Computed values

Q: What does r2SCAN+rVV10 give for BaMnSbF (P4/nmm, no. 129)?
A: The mean Bader basin volume (Ba) is 25.5 Å³, the mean Bader basin volume (Mn) is 16.3 Å³, the mean Bader basin volume (Sb) is 39.9 Å³ and the mean Bader basin volume (F) is 15.1 Å³.

Task: estimate the r2SCAN+rVV10 result for Rb2BaO2 (P21/c, no. 14).
Answer: electron density of states mass 0.44 m_e, effective density of conduction states at 300 K 7.2e+18 per cm³, distance to the next conduction band 0.97 eV, hole mass 13 m_e, hole density of states mass 12 m_e and effective density of valence states at 300 K 1e+21 per cm³

Task: estimate the r2SCAN+rVV10 result for Rb3TlCe2Se6 (C2/m, no. 12).
Answer: energy above hull 27 meV/atom, cohesive energy 4.07 eV/atom, density 5.16 g/cm³ and formation energy with spin-orbit coupling -1.583 eV/atom

Q: What does r2SCAN+rVV10 give for Tl4ICl3 (Cmmm, no. 65)?
A: The mean Bader basin volume (Tl) is 32.6 Å³, the mean Bader basin volume (I) is 47.3 Å³ and the mean Bader basin volume (Cl) is 33.1 Å³.